* InAlTe3 (space group Cc): r2SCAN+rVV10 and r2SCAN (remark: signs depend on the cell's orientation) piezoelectric modulus e31 0.09 C/m², piezoelectric modulus e32 0.15 C/m², piezoelectric modulus e33 -0.07 C/m², piezoelectric modulus e35 -0.01 C/m²
* C16H14FeN6S4 (space group P-1): r2SCAN+rVV10 and HSE06 ε_s 4.5
* InZn3CuS5 (space group P1): r²SCAN formation energy -0.83 eV atom⁻¹
* SrLaCuTe2S (space group Cmcm): HSE06 high-frequency dielectric constant 7.39, refractive index 2.72, birefringence 0.045, optical reflectivity at photon energies below E_g 0.214, electronic polarizability 27.2 Å³ per formula unit
* InRh4Sc3 (space group R-3m): r²SCAN λ_e-ph 0.07, share of the total EPC constant due to the three lowest-frequency phonon branches 23 %, superconducting critical temperature T_c 0.00 K, T_c (anisotropic) 0.00 K, phonon-enhanced Sommerfeld coefficient 3.6 mJ/(K² mol of formula units), density of states at the Fermi level for both spins 0.18 per eV per atom
* Ga2Os (space group Fddd): r²SCAN valence-band Fröhlich constant 0.287, E_bind of the hole polaron 7.1 meV, hole polaron effective mass 0.21 m_e, average LO phonon energy 24 meV
* MnNa2SiO4 (space group Pc), absolute temperature 600 K: r2SCAN+U intragrain lattice thermal conductivity along a for a grain size of 100 nm 2.2 W m-1 K-1, lattice contribution to the thermal conductivity along b within one grain of size 100 nm 1.7 W m-1 K-1, κ_L along c in a single 100 nm grain 2.2 W m-1 K-1
* C2H3N (space group Cmc21): r2SCAN+rVV10 specific heat at constant volume at 298 K 1.59 J/(g K)
* RhNiP (space group P4/nmm), XPS Rh 3d signal, reference: rhodium, in space group 225: r²SCAN binding energy relative to the Fermi level 307.28 eV, ΔBE 0.08 eV, initial-state shift -0.31 eV, final-state relaxation component of ΔBE 0.39 eV
* CrB-type SrSi, free carriers (electrons): r2SCAN + SOC (remark: The undoped crystal's own electrons and holes change the coefficient by 10 μV/K or more up to 10²¹ per cm³ at 300 K, up to 10²¹ at 600 K and up to 10²¹ at 900 K, and the second set's often at heavier doping and lower temperature too. Those values, of which some even have their sign reversed, hang on the overlap, and on giving electrons and holes the same relaxation time. r2SCAN can close a real gap) thermoelectric power at 600 K and a carrier density of 1e+18 cm⁻³ -2 μV/K, thermoelectric power at 600 K and a carrier density of 1e+19 cm⁻³ -2 μV/K, thermoelectric power at 600 K and a carrier density of 1e+20 cm⁻³ -2 μV/K, thermoelectric power at 600 K and a carrier density of 1e+21 cm⁻³ -10 μV/K
* double perovskite YBa2SbO6 (space group Fm-3m), hole carriers: HSE06 + SOC thermoelectric power at 300 K and a carrier density of 1e+18 cm⁻³ 742 μV/K, thermoelectric power at 300 K and a carrier density of 1e+19 cm⁻³ 543 μV/K, thermoelectric power at 300 K and a carrier density of 1e+20 cm⁻³ 347 μV/K, thermoelectric power at 300 K and a carrier density of 1e+21 cm⁻³ 161 μV/K
* Zn2Ge2As3P (space group C2): r²SCAN ε_s 14.2